First-principles data

Within RPBE on r²SCAN geometries, amorphous Ti35Al15N50 with one Ti atom replaced by Mg (mean across local environments, one per site) (remark: not checked against measurements; a learned potential made the glass; some hops end in hardly any well; sites were chosen for an easy hop of the host's atom) is found to have a hopping barrier to a neighbouring vacant Ti site of 0.30 eV. amorphous Ti35Al15N50 with one Ti atom replaced by Sn (mean across local environments, one per site) was studied in PBEsol on r²SCAN geometries (remark: not checked against measurements; a learned potential made the glass; some hops don't start from their lowest state; some hops end in hardly any well; sites were chosen for an easy hop of the host's atom), where its hopping barrier to a neighbouring vacant Ti site equals 0.68 eV.